gas-phase protolysis Nb((CH3)3CN)(N(CH3)2)3 + N2H4 → Nb((CH3)3CN)(N(CH3)2)2(NH2NH) + HN(CH3)2 by transition-state theory with Eckart tunneling on PW6B95-D3(BJ)//ωB97X-D3(BJ) (remark: the same calculation in ωB97M-V missed its lab check on rates) → common logarithm of the high-pressure limiting rate coefficient in cm³ molecule⁻¹ s⁻¹ at 100 °C -17.6, common logarithm of the high-pressure limiting rate coefficient in cm³ molecule⁻¹ s⁻¹ at 200 °C -17.1, common logarithm of the high-pressure limiting rate coefficient in cm³ molecule⁻¹ s⁻¹ at 300 °C -16.8, common logarithm of the high-pressure limiting rate coefficient in cm³ molecule⁻¹ s⁻¹ at 400 °C -16.5
formation of IrH₂(CH₃O)(PF₃)₃ from IrH(PF₃)₃ and CH₃OH by gas-phase oxidative addition by transition-state theory with Eckart tunneling on PW6B95-D3(BJ)//ωB97X-D3(BJ) (remark: the same calculation in ωB97M-V missed its lab check on rates; in ωB97M-V at 300 °C it's limited by the product's own Gibbs energy, so only an upper bound; a species has a lower, rearranged form; needs a change of spin, so may be far slower; may be far slower at low pressure; a path in another spin may be far faster; strong spin-orbit coupling is left out; a species is a high-lying triplet, not what would really form) → log₁₀ k∞ at 100 °C (singlet PES, k∞ in cm³ molec⁻¹ s⁻¹) -49.4, log₁₀ k∞ at 200 °C (singlet PES, k∞ in cm³ molec⁻¹ s⁻¹) -41.8, log₁₀ k∞ at 300 °C (singlet PES, k∞ in cm³ molec⁻¹ s⁻¹) -36.8, log₁₀ k∞ at 400 °C (singlet PES, k∞ in cm³ molec⁻¹ s⁻¹) -33.3